Task: estimate the r²SCAN result for LaMg3Al8 in No. 156.
Answer: E_form -0.14 eV/atom

Task: estimate the r²SCAN result for CaMg3Cu8 in R3m.
Answer: reflectivity at 450 nm 57 %, reflectivity at 550 nm 72 %, reflectivity at 633 nm 76 % and reflectivity at 650 nm 78 %

Q: What does r²SCAN give for ZrNbB2 in No. 38?
A: The shear modulus is 173 GPa, the elastic modulus (E) is 410 GPa, the transverse contraction ratio is 0.19, the density is 6.86 g/cm^3, the hydrostatic bulk modulus is 217 GPa and the universal elastic anisotropy index is 0.22.

Task: estimate the r²SCAN result for NbNi2Al3 in No. 123 (remark: metallic, and in good metals electrons carry most of the heat).
Answer: electronic thermal conductivity LσT at 300 K (Wiedemann–Franz) 57 W/m-K, ratio of bulk to shear moduli (K/G) 1.92, longitudinal wave velocity 6.87 km s⁻¹, speed of sound (transverse waves) 3.81 km s⁻¹, mean acoustic wave velocity 4.24 km s⁻¹, Debye temperature (ΘD) 533 K and minimum lattice thermal conductivity 1.4 W/m-K

Q: What does r²SCAN give for RuPdAs in No. 216?
A: The reflectivity at 450 nm is 43 %, the reflectivity at 550 nm is 47 %, the reflectivity at 633 nm is 55 % and the reflectivity at 650 nm is 56 %.

Task: estimate the r²SCAN result for SrLa2Mg9 in R-3m.
Answer: ratio of absorption cross-section to particle volume for a small sphere suspended in water at wavelengths of 400 to 700 nm 20 μm²/μm³ and ratio of absorption cross-section to particle volume for a small sphere suspended in water at wavelengths of 700 to 1350 nm 4.9 μm²/μm³

Q: What does r²SCAN give for ScW6Mo5 in Immm?
A: The total DOS at the Fermi energy calculated with SOC is 0.51 per eV per atom.

Task: estimate the r2SCAN+U result for Ca2Cr2O7 in No. 2.
Answer: shear modulus 41.0 GPa, elastic modulus (E) 105 GPa, transverse contraction ratio 0.28, density 3.47 g/cm^3, hydrostatic bulk modulus 75.4 GPa and universal elastic anisotropy index 1.2

Q: What does r²SCAN give for InNbS2 in P-6m2?
A: The product of resistivity and electron mean free path along the least favourable axis is 45.2 ×10⁻¹⁶ Ω m².

Task: estimate the r²SCAN result for CoNi2InC in P4/mmm.
Answer: ratio of absorption cross-section to particle volume for a small sphere suspended in water at wavelengths of 400 to 700 nm 17 μm²/μm³ and ratio of absorption cross-section to particle volume for a small sphere suspended in water at wavelengths of 700 to 1350 nm 6.1 μm²/μm³

Task: estimate the r²SCAN result for BaNb2N4 in No. 9.
Answer: EFG Vzz (Ba) -12.4 ×10²¹ V/m², η of the EFG at Ba 0.71, absolute value of eQV_zz/h at the barium nucleus 70.8 MHz and highest nuclear quadrupole resonance frequency of barium 38.3 MHz

Task: estimate the r²SCAN result for DyCoGa5 in No. 123.
Answer: shear modulus 62.6 GPa, elastic modulus (E) 155 GPa, transverse contraction ratio 0.24, density 8.04 g/cm^3, hydrostatic bulk modulus 98.5 GPa and universal elastic anisotropy index 0.08

Task: estimate the r²SCAN result for SrCaNi8Sn4 in I422.
Answer: calculated fundamental gap including spin–orbit effects 0.00 eV

Task: estimate the r²SCAN result for CaRh2Ge in P63/mmc.
Answer: imaginary dielectric function ε2 (interband only) at 0.5 eV 80, imaginary dielectric function ε2 (interband only) at 0.75 eV 45, imaginary dielectric function ε2 (interband only) at 1 eV 31, imaginary dielectric function ε2 (interband only) at 1.25 eV 37, imaginary dielectric function ε2 (interband only) at 1.5 eV 26 and imaginary dielectric function ε2 (interband only) at 2 eV 19

Task: estimate the r²SCAN result for Ca2PtCu4Ge3 in No. 115.
Answer: calculated fundamental gap including spin–orbit effects 0.00 eV

Q: What does r2SCAN+rVV10 give for BaAu2Bi2 in I4/mmm?
A: The absolute value of eQV_zz/h at the bismuth nucleus is 484 MHz and the highest nuclear quadrupole resonance frequency of bismuth is 80.7 MHz.

Task: estimate the r2SCAN+rVV10 result for C17H14O3S in No. 2.
Answer: energy spacing of the two uppermost valence bands 0.17 eV

Task: estimate the r²SCAN result for Sc5MgIr4 in No. 123.
Answer: calculated fundamental gap including spin–orbit effects 0.00 eV

Q: What does r²SCAN give for Y2Sc2CBi2 in I4/mmm?
A: The reflectivity at 450 nm is 41 %, the reflectivity at 550 nm is 34 %, the reflectivity at 633 nm is 33 % and the reflectivity at 650 nm is 34 %.

Task: estimate the r²SCAN result for SbP5O14 in No. 62.
Answer: energy spacing of the two uppermost valence bands 0.00 eV

Q: What does r2SCAN+rVV10 give for ordered K0.8Na0.2I in No. 166?
A: The bulk modulus B is 15 GPa.

Task: estimate the r2SCAN+rVV10 result for Cs3ScSb2 in No. 72.
Answer: ratio of bulk to shear moduli (K/G) 2.20, longitudinal wave velocity 2.35 km s⁻¹, speed of sound (transverse waves) 1.25 km s⁻¹, mean acoustic wave velocity 1.40 km s⁻¹, Debye temperature (ΘD) 116 K and minimum lattice thermal conductivity 0.21 W/m-K

Q: What does r2SCAN+rVV10 give for C16H32In2N4 in No. 2?
A: The E_form is -0.03 eV/atom.

Task: estimate the r²SCAN result for Ir4Zn2SnGe in No. 123.
Answer: EFG Vzz (Sn) -5.58 ×10²¹ V/m², η of the EFG at Sn 0.00, EFG Vzz (Ge) -1.41 ×10²¹ V/m², η of the EFG at Ge 0.00, absolute value of eQV_zz/h at the germanium nucleus 6.66 MHz and highest nuclear quadrupole resonance frequency of germanium 1.11 MHz

Q: What does r²SCAN give for AgZn7Al4 in No. 164?
A: The calculated VBM–CBM gap is 0.00 eV.

Task: estimate the r²SCAN result for Zr3Ga in No. 223.
Answer: electronic density of states at the Fermi level N(EF) 0.99 per eV per atom

Task: estimate the r²SCAN result for TiTaW4 in No. 65.
Answer: volume per atom 16.2 A^3/atom

Q: What does r²SCAN give for Pt2NiAl in No. 65?
A: The net spin moment is 0.21 μB per atom.

Q: What does r²SCAN give for Sc2Rh4ZnSn in No. 166?
A: The volume per atom is 15.5 A^3/atom.

Q: What does r²SCAN give for Ti3Rh4Sn in Pmma?
A: The mean Bader basin volume V_Bader of Ti is 9.7 Å3, the mean Bader basin volume V_Bader of Rh is 19.1 Å3 and the mean Bader basin volume V_Bader of Sn is 16.4 Å3.

Q: What does r²SCAN give for NbVW6 in No. 123?
A: The product of resistivity and electron mean free path along the least favourable axis is 9.92 ×10⁻¹⁶ Ω m².

Q: What does r²SCAN give for CuNi2S4 in Fd-3m?
A: The E_form is -0.43 eV/atom.